| compound | symmetry | case | method | remark | overall reaction energy per atom removed [eV] |
|---|---|---|---|---|---|
| (-111) facet of HfF<sub>4</sub> | - | reaction Hf* + 4 F* + 2 CH4(g) → Hf vacancy + HfF2(CH3)2(g) + 2 HF(g) at a top Hf atom (originally bonded to 6 F), surface area of 1.78 nm² per cell | RPBE//r2SCAN+rVV10 | r2SCAN+rVV10 missed its lab check on which materials etch | 5.71 |
| bulk MgO | Fm-3m | etch reaction MgO(s) + 2 HCl(g) + PEt3(g) → MgCl2(PEt3)(g) + H2O(g) | HSE06-D3(BJ)//r2SCAN+rVV10 | only r2SCAN+rVV10 has a lab check's verdict | 0.29 |
| α-AlF3(11-20) | - | reaction Al* + 3 F* + SiI4(g) → Al vacancy + AlF2I(g) + SiFI3(g) at a top Al atom (originally bonded to 5 F), 1.39 nm² cell | HSE06-D3(BJ)//r2SCAN+rVV10 | r2SCAN+rVV10 missed its lab check on which materials etch | 3.75 |
| bulk Cu2O | Pn-3m | etch reaction 1/2 Cu2O(s) + H(Me2amd)(g) → Cu(Me2amd)(g) + 0.5 H2O(g) (Me2amd = N,N'-dimethylacetamidinate) | HSE06-D3(BJ)//r2SCAN+rVV10 | only r2SCAN+rVV10 has a lab check's verdict | 2.60 |
| SnF4(001) | - | reaction Sn* + 4 F* + 2 H2O(g) → Sn vacancy + SnF2(OH)2(g) + 2 HF(g) at a top Sn atom (originally bonded to 6 F), 1.65 nm² cell | ωB97M-V//r2SCAN+rVV10 | r2SCAN+rVV10 missed its lab check on which materials etch | 4.72 |
| CoCl<sub>2</sub>(10-14) with a single extra CoCl<sub>2</sub> formula unit | - | reaction Co* + 2 Cl* + DME(g) → CoCl2(DME)(g) (DME = 1,2-dimethoxyethane) at the added Co atom (originally bonded to 4 Cl), surface area of 1.49 nm² per cell | RPBE//r2SCAN+rVV10 | not checked against measurements; its electronic state is in doubt | -0.32 |
| bulk HfF<sub>4</sub> crystal | C2/c | etch reaction HfF4(s) + H2O(g) → HfF3(OH)(g) + HF(g) | RPBE//r2SCAN+rVV10 | only r2SCAN+rVV10 has a lab check's verdict | 1.02 |
| fluorinated bixbyite In<sub>2</sub>O<sub>3</sub>(111) with 3.4 F/nm² | - | reaction In* + 3 F* + iPrOH(g) → In vacancy + InF2(OiPr)(g) + HF(g) at a top In atom (originally bonded to 3 O and 3 F), surface area of 1.78 nm² per cell | ωB97M-V//r2SCAN+rVV10 | r2SCAN+rVV10 missed its lab check on which materials etch | 6.86 |
| bulk CuCl crystal | F-43m | etch reaction CuCl(s) + 2 NH3(g) → CuCl(NH3)2(g) | r2SCAN+rVV10 | - | 0.29 |
| δ-ZnCl2(100) | - | reaction Zn* + 2 Cl* + 2 Htfac(g) → Zn vacancy + Zn(tfac)2(g) + 2 HCl(g) (tfac = trifluoroacetylacetonate) at a top Zn atom (originally bonded to 4 Cl), 1.82 nm² cell | RPBE//r2SCAN+rVV10 | r2SCAN+rVV10 missed its lab check on which materials etch | 1.82 |
| bulk YF<sub>3</sub> crystal | Pnma | etch reaction YF3(s) + 2 HI(g) → YFI2(g) + 2 HF(g) | RPBE//r2SCAN+rVV10 | only r2SCAN+rVV10 has a lab check's verdict | 2.87 |
| fluorinated anatase TiO2(101), with 10.3 F per nm² | - | reaction Ti* + 4 F* + H(Me2amd)(g) → Ti vacancy + TiF3(Me2amd)(g) + HF(g) (Me2amd = N,N'-dimethylacetamidinate) at a top Ti atom (originally bonded to 4 O and 2 F), 1.16 nm² cell | rev-vdW-DF2//r2SCAN+rVV10 | r2SCAN+rVV10 missed its lab check on which materials etch | 3.30 |
| Fe(110) with a single adatom | - | reaction Fe* + 2 HCl(g) + TMEDA(g) → FeCl2(TMEDA)(g) + H2(g) (TMEDA = tetramethylethylenediamine) at the added Fe atom (originally bonded to 4 Fe), surface area of 1.44 nm² per cell | r2SCAN+rVV10 | not checked against measurements | -2.28 |
| InF3(01-12) | - | reaction In* + 3 F* + 2 CH3SH(g) → In vacancy + InF(SCH3)2(g) + 2 HF(g) at a top In atom (originally bonded to 6 F), 1.17 nm² cell | r2SCAN+rVV10 | this method missed its lab check on which materials etch | 4.23 |
| bulk SrF<sub>2</sub> crystal | Fm-3m | etch reaction SrF2(s) + Hdmae(g) → SrF(dmae)(g) + HF(g) (dmae = 2-dimethylaminoethoxide) | rev-vdW-DF2//r2SCAN+rVV10 | only r2SCAN+rVV10 has a lab check's verdict | 4.49 |
| bulk ZrO2 | P21/c | etch reaction ZrO2(s) + 4 CH3COOH(g) → Zr(CH3COO)4(g) + 2 H2O(g) | HSE06-D3(BJ)//r2SCAN+rVV10 | only r2SCAN+rVV10 has a lab check's verdict | 0.67 |
| (-111)-oriented β-ZrF<sub>4</sub> surface | - | reaction Zr* + 4 F* + SiH4(g) → Zr vacancy + ZrHF3(g) + SiH3F(g) at a top Zr atom (originally bonded to 6 F), surface area of 1.80 nm² per cell | ωB97M-V//r2SCAN+rVV10 | r2SCAN+rVV10 missed its lab check on which materials etch | 3.75 |
| 5-coordinated surface site of GaF<sub>3</sub> (01-12) | - | reaction Ga* + 3 F* + Hdmae(g) → Ga vacancy + GaF2(dmae)(g) + HF(g) (dmae = 2-dimethylaminoethoxide) at a top Ga atom (originally bonded to 5 F), surface area of 2.01 nm² per cell | ωB97M-V//r2SCAN+rVV10 | r2SCAN+rVV10 missed its lab check on which materials etch | 3.48 |
| fluorinated alpha-Al<sub>2</sub>O<sub>3</sub>(0001), 10.2 F/nm² | - | reaction Al* + 3 F* + 3 iPrOH(g) → Al vacancy + Al(OiPr)3(g) + 3 HF(g) at a top Al atom (originally bonded to 3 F and 3 O), restructured surface, 1.37 nm² supercell | HSE06-D3(BJ)//r2SCAN+rVV10 | r2SCAN+rVV10 missed its lab check on which materials etch; the surface has many rebuilt forms, and lower ones may exist | 5.95 |
| (111) facet of CaF<sub>2</sub> | - | reaction Ca* + 2 F* + SiH4(g) → Ca vacancy + CaHF(g) + SiH3F(g) at a top Ca atom (originally bonded to 7 F), surface area of 1.52 nm² per cell | r2SCAN+rVV10 | this method missed its lab check on which materials etch | 7.68 |
| bulk CaO | Fm-3m | etch reaction CaO(s) + 2 HCl(g) + TMEDA(g) → CaCl2(TMEDA)(g) + H2O(g) (TMEDA = tetramethylethylenediamine) | rev-vdW-DF2//r2SCAN+rVV10 | only r2SCAN+rVV10 has a lab check's verdict | -1.03 |
| amorphous SiO2 with 1.4 free OH per nm² | - | reaction Si* + 4 CF3COOH(g) → Si vacancy holding 4 H + Si(CF3COO)4(g) at a top Si atom (originally bonded to 4 O), 1.45 nm² cell | RPBE//r2SCAN+rVV10 | r2SCAN+rVV10 missed its lab check on which materials etch; a state may be metastable; another Si also takes a fifth neighbour, which the equation doesn't show; one patch of a glass that a learned potential made; the site is in a strained three-membered ring; the surface is metastable, as it has a lower form | -0.09 |
| bulk ZnF<sub>2</sub> crystal | P42/mnm | etch reaction ZnF2(s) + 2 H2O(g) → Zn(OH)2(g) + 2 HF(g) | rev-vdW-DF2//r2SCAN+rVV10 | only r2SCAN+rVV10 has a lab check's verdict | 2.73 |
| bulk ScF3 | Pm-3m | etch reaction ScF3(s) + 3 C2H6(g) → Sc(C2H5)3(g) + 3 HF(g) | RPBE//r2SCAN+rVV10 | only r2SCAN+rVV10 has a lab check's verdict | 10.61 |